Computed values

## TiMoCr$_4$ in F$\bar{4}$3m, No. 216
r2SCAN meta-GGA results
mean atoms-in-molecules (AIM) charge on Ti: 1.37 e
mean atoms-in-molecules (AIM) charge on Mo: -0.16 e
mean atoms-in-molecules (AIM) charge on Cr: -0.30 e

## SrIrAl in P4/nmm, No. 129
r2SCAN meta-GGA results
mean atoms-in-molecules (AIM) charge on Sr: 1.28 e
mean atoms-in-molecules (AIM) charge on Ir: -3.17 e
mean atoms-in-molecules (AIM) charge on Al: 1.88 e

## RhIr2Pd in R-3m
r2SCAN meta-GGA results
mean atoms-in-molecules (AIM) charge on Rh: 0.14 e
mean atoms-in-molecules (AIM) charge on Ir: -0.09 e
mean atoms-in-molecules (AIM) charge on Pd: 0.03 e

## La2PbSb in Cmcm
r2SCAN+rVV10 results
mean atoms-in-molecules (AIM) charge on La: 1.46 e
mean atoms-in-molecules (AIM) charge on Pb: -1.25 e
mean atoms-in-molecules (AIM) charge on Sb: -1.67 e

## C$_{10}$H$_7$Br$_2$NO$_2$ in P$\bar{1}$, No. 2
r2SCAN+rVV10 results
mean atoms-in-molecules (AIM) charge on C: 0.29 e
mean atoms-in-molecules (AIM) charge on H: 0.14 e
mean atoms-in-molecules (AIM) charge on O: -1.21 e
mean atoms-in-molecules (AIM) charge on N: -1.35 e
mean atoms-in-molecules (AIM) charge on Br: -0.07 e

## CsRb$_2$Na$_3$I$_6$ in C2/m, No. 12
r2SCAN+rVV10 results
mean atoms-in-molecules (AIM) charge on Cs: 0.79 e
mean atoms-in-molecules (AIM) charge on Rb: 0.82 e
mean atoms-in-molecules (AIM) charge on Na: 0.87 e
mean atoms-in-molecules (AIM) charge on I: -0.84 e

## RbK2Gd(AsO4)2 in P-3m1, #164
r2SCAN meta-GGA results
mean atoms-in-molecules (AIM) charge on Rb: 0.88 e
mean atoms-in-molecules (AIM) charge on K: 0.86 e
mean atoms-in-molecules (AIM) charge on Gd: 2.24 e
mean atoms-in-molecules (AIM) charge on As: 2.81 e
mean atoms-in-molecules (AIM) charge on O: -1.31 e

## CoTi$_5$N$_6$ in C2/m, No. 12
r2SCAN meta-GGA results
mean atoms-in-molecules (AIM) charge on Co: 1.00 e
mean atoms-in-molecules (AIM) charge on Ti: 1.91 e
mean atoms-in-molecules (AIM) charge on N: -1.75 e

## As$_2$Te$_2$O$_9$ in Cc, No. 9
r2SCAN meta-GGA results
mean atoms-in-molecules (AIM) charge on As: 2.84 e
mean atoms-in-molecules (AIM) charge on Te: 2.56 e
mean atoms-in-molecules (AIM) charge on O: -1.20 e

## Ti2VAl3 in Cmmm
r2SCAN meta-GGA results
mean atoms-in-molecules (AIM) charge on Ti: 0.83 e
mean atoms-in-molecules (AIM) charge on V: 0.11 e
mean atoms-in-molecules (AIM) charge on Al: -0.59 e

## La4Ag2N in I4/mmm
r2SCAN meta-GGA results
mean atoms-in-molecules (AIM) charge on La: 1.30 e
mean atoms-in-molecules (AIM) charge on Ag: -1.69 e
mean atoms-in-molecules (AIM) charge on N: -1.83 e

## Pd$_3$CuGa$_4$ in R3, No. 146
r2SCAN meta-GGA results
mean atoms-in-molecules (AIM) charge on Pd: -0.60 e
mean atoms-in-molecules (AIM) charge on Cu: -0.07 e
mean atoms-in-molecules (AIM) charge on Ga: 0.46 e

## YAc(BO$_3$)$_2$ in C2/c, No. 15
r2SCAN meta-GGA results
mean atoms-in-molecules (AIM) charge on Y: 2.33 e
mean atoms-in-molecules (AIM) charge on Ac: 2.38 e
mean atoms-in-molecules (AIM) charge on B: 2.40 e
mean atoms-in-molecules (AIM) charge on O: -1.59 e

## Sr4CaTe5 in I4/mmm
r2SCAN+rVV10 results
mean atoms-in-molecules (AIM) charge on Sr: 1.48 e
mean atoms-in-molecules (AIM) charge on Ca: 1.51 e
mean atoms-in-molecules (AIM) charge on Te: -1.48 e

## HfZr$_6$Bi$_2$ in P$\bar{6}$2m, No. 189
r2SCAN meta-GGA results
mean atoms-in-molecules (AIM) charge on Hf: -1.53 e
mean atoms-in-molecules (AIM) charge on Zr: 0.82 e
mean atoms-in-molecules (AIM) charge on Bi: -1.71 e

## Y$_3$Pt$_2$ in R$\bar{3}$, No. 148
r2SCAN meta-GGA results
mean atoms-in-molecules (AIM) charge on Y: 1.58 e
mean atoms-in-molecules (AIM) charge on Pt: -2.37 e